Calculated properties

[rigid-ion Morse (force field)] thortveitite-type Sc₂Ge₂O₇ in #12, +3% biaxial strain parallel to (100), zero out-of-plane strain: strain energy = 24.82 meV atom⁻¹, mean biaxial stress (tension positive) = 9.796 GPa